Computed values

Formula	Case	Functional	Remark	Result
SrTiO₃ perovskite	(001) film at +2% biaxial strain, space group Ima2	HSE06 on r2SCAN+rVV10 geometries	not checked against measurements	calculated band gap 3.78 eV
ZrO₂:Sr (Pca2₁, 3.12% cation-site substitution, 1.56% of O sites vacant for charge balance)	in-plane cell vectors of the polar phase's (111) plane scaled by 0% biaxial strain, own orientation of lowest energy, one special quasi-random Zr₃₁SrO₆₃ cell	HSE06 on r2SCAN+rVV10 geometries	not checked against measurements	calculated band gap (counting any defect levels) 5.07 eV